When NaBaAs [P-62m] is calculated with AFQMC on cohesion (with the RPA's size correction), the AFQMC cohesive energy is 2.99 eV/atom and the relative correlation contribution to the cohesive energy is 43 %.

When orthorhombic MgLi2Br4 [Cmmm, no. 65] is calculated with AFQMC on cohesion (with the RPA's size correction), the AFQMC cohesive energy is 3.29 eV/atom and the relative correlation contribution to the cohesive energy is 28 %.

We ran AFQMC on cohesion (with the RPA's size correction) on monoclinic GaCaO2Cl [C2/m, no. 12] and found that its AFQMC cohesive energy is 4.89 eV/atom and its relative correlation contribution to the cohesive energy is 32 %.

When rhombohedral CaCN2 [R-3m, no. 166] is calculated with AFQMC on cohesion (with the RPA's size correction), the AFQMC cohesive energy is 5.72 eV/atom and the relative correlation contribution to the cohesive energy is 36 %.

When triclinic SbAs7 [P1, no. 1] is calculated with AFQMC on cohesion (with the RPA's size correction), the AFQMC cohesive energy is 2.89 eV/atom and the relative correlation contribution to the cohesive energy is 84 %.

When trigonal Be2MgAs2 [P-3m1, no. 164] is calculated with AFQMC on cohesion (with the RPA's size correction), the AFQMC cohesive energy is 3.36 eV/atom and the relative correlation contribution to the cohesive energy is 40 %.

When trigonal SrAs2O6 [P-31m, no. 162] is calculated with AFQMC on cohesion (with the RPA's size correction), the AFQMC cohesive energy is 4.70 eV/atom and the relative correlation contribution to the cohesive energy is 50 %.

When rhombohedral SrLi4As2 [R-3m, no. 166] is calculated with AFQMC on cohesion (with the RPA's size correction), the AFQMC cohesive energy is 3.01 eV/atom and the relative correlation contribution to the cohesive energy is 39 %.

We ran AFQMC on cohesion (with the RPA's size correction) on rhombohedral KPF6 [R-3, no. 148] and found that its AFQMC cohesive energy is 4.17 eV/atom and its relative correlation contribution to the cohesive energy is 33 %.

We ran AFQMC on cohesion (with the RPA's size correction) on RbAgF4 [C2/m] and found that its AFQMC cohesive energy is 2.91 eV/atom and its relative correlation contribution to the cohesive energy is 49 %.

We ran AFQMC on cohesion (with the RPA's size correction) on hexagonal Li2NaN [P63/mmc, no. 194] and found that its AFQMC cohesive energy is 2.40 eV/atom and its relative correlation contribution to the cohesive energy is 62 %.

When cubic Rb2CsAs [Fm-3m, no. 225] is calculated with AFQMC on cohesion (with the RPA's size correction), the AFQMC cohesive energy is 1.70 eV/atom and the relative correlation contribution to the cohesive energy is 70 %.